Simulation summary

compound  symmetry  system  functional  remark  density of states within about 0.4 eV of the Fermi level [states/eV per atom]
Y5Si2O12  C2/m, #12  -  DFT-r2SCAN  -  0.520
AlRu  P2_1/m, #11  in the AlCu lattice  BEEF-vdW  doubtful: a control may not isolate what it is meant to, or may not be quite as described  0.794